{"compound": "Y2TaNbO8", "space_group": "P2, #3", "system": "neutral missing O atom (site 4 of 4), cell size N_atoms = 24", "method": "r2SCAN", "calculated largest spacing between adjacent energy levels near the Fermi level [eV]": 2.900, "calculated energy gap between occupied and unoccupied states [eV]": 0.999}
{"compound": "tetragonal SnO", "system": "sheet, 4L", "method": "BLYP", "E_vac − E_VBM [eV]": 4.01, "observed": "SnO (P4/nmm): ionisation energy 4.65 eV (film, p-type, measured in air, photoelectron spectroscopy in air)"}
{"compound": "MgSn3O4", "space_group": "Amm2, #38", "system": "sheet, 2L", "method": "HSE06@PBE", "calculated min. direct gap [eV]": 2.598}
{"compound": "MoSTe", "space_group": "Pm, #6", "system": "Bi dopant on a Te site (site 2 of 4), 12.5% Bi substitution", "method": "LAK", "DOS within ~0.4 eV of EF [states/eV per atom]": 0.339}
{"compound": "Mg2Ag", "space_group": "I4/mmm, #139", "system": "Cd dopant on a Mg site, substitution level 1/18", "method": "PBEsol", "remark": "doubtful", "DOS within ~0.4 eV of EF [states/eV per atom]": 0.221}
{"compound": "HfGeO4", "space_group": "Cmmm, #65", "system": "N dopant on an O site (next to 1 Ge and 2 Hf), 6.25% N substitution", "method": "HSE06@PBE", "calculated largest spacing between adjacent energy levels near the Fermi level [eV]": 2.208, "calculated energy gap between occupied and unoccupied states [eV]": 2.208, "total magnetic moment per cell [μ_B]": 1, "largest local magnetic moment (spin contribution) [μ_B]": 0.256}
{"compound": "Cu3Al5", "space_group": "Pmm2", "method": "PBEsol+D3(BJ)", "DOS within ~0.4 eV of EF [states/eV per atom]": 0.321}
{"compound": "thiospinel CuTi2S4", "space_group": "Fd-3m, #227", "method": "HSEsol", "calculated VBM–CBM gap [eV]": 0.00, "observed": "band gap 0 eV (spinel, metallic, no gap)"}
{"compound": "MoGeSi", "space_group": "Cmcm, #63", "system": "W dopant on a Mo site, 8.33% W substitution", "method": "PBE", "DOS within ~0.4 eV of EF [states/eV per atom]": 0.196}
{"compound": "InGa2As3", "space_group": "Imm2, #44", "system": "(100) face, 4.1 Å thick layer", "method": "LDA", "surface energy σ [J m-2]": 0.61}
{"compound": "SnSi11", "space_group": "P1, #1", "method": "PBEsol", "cell volume per atom [Å^3/atom]": 21.1}
{"compound": "Cu2NiO4", "space_group": "Imma, #74", "method": "r2SCAN", "remark": "doubtful: it includes the strain energy of another functional's geometry", "heat of formation [eV atom⁻¹]": -0.82}
{"compound": "Ga3As2P", "space_group": "I-4m2, #119", "system": "(100) face, 6.0 Å thick layer", "method": "r2SCAN+rVV10", "surface energy σ [J m-2]": 0.95}
{"compound": "zinc blende CdS", "space_group": "F-43m, #216", "method": "PBEsol", "calculated min. direct gap [eV]": 1.012, "observed": "band gap 2.4 eV (zincblende, 300 K, direct)"}
{"compound": "Y3Sc2AlN6", "space_group": "P3m1", "system": "Pb substituting for Sc (site 2 of 2), 1 in 6", "method": "SevenNet-l3i5 (machine-learned potential)", "substitution energy [eV]": 6.10}
{"compound": "MoFeGa", "space_group": "I4mm, #107", "system": "(100) face, 5.7 Å thick layer", "method": "PBEsol", "remark": "doubtful", "vacuum work function [eV]": 4.32}
{"compound": "Li4PbSe2I2", "space_group": "P4/mmm", "system": "Te substituting for I (8-fold site), 1 in 8", "method": "MS2", "largest local magnetic moment (spin contribution) [μ_B]": 0.066}
{"compound": "InGaAlN3", "space_group": "P3m1, #156", "system": "neutral missing Ga atom, biaxially strained by -1.5% in the (0001) plane (ordered-cell indices), supercell of 24 atoms", "method": "PBEsol", "remark": "doubtful: the moment doesn't fit the electron count, so bands are partly filled on this k-mesh", "calculated largest spacing between adjacent energy levels near the Fermi level [eV]": 0.414, "calculated energy gap between occupied and unoccupied states [eV]": 0.000}
{"compound": "MgCo6Si5Ge", "space_group": "P-6m2, #187", "method": "LDA", "calculated VBM–CBM gap [eV]": 0.00}
{"compound": "rhombohedral Sb", "space_group": "R-3m", "system": "neutral C interstitial, 32-atom cell, from the pure elements", "method": "PBEsol", "energy of formation [eV]": 3.63}
{"compound": "Ba2NbZrO6", "space_group": "P4/mmm", "method": "PBEsol", "a-axis length [Å]": 4.135, "c-axis length [Å]": 8.282}
{"compound": "Sc2InN3", "space_group": "P-3m1, #164", "system": "neutral antisite In on the Sc sublattice, cell size N_atoms = 24", "method": "PBE", "average outward movement of the atoms coordinating the defect site [Å]": 0.052, "maximum displacement of a host atom from its unrelaxed position [Å]": 0.069}
{"compound": "Tl2ZnI2Cl2", "space_group": "P2_1, #4", "method": "AM05", "heat of formation [eV atom⁻¹]": -1.04}
{"compound": "TiSnGe4Si2O16", "space_group": "Pmm2", "method": "PBEsol+U", "effective mass of electrons [m₀]": 0.45}